First-principles data

[DFT (PBEsol)] diffusion of the pair of substitutional Cu and a vacancy on Ru sites along the Σ3 (111)[1-10] symmetric tilt grain boundary in CsCl-type RuAl (remark: not checked against measurements): E_seg relative to the same defect in bulk RuAl (negative = bound) = -0.95 eV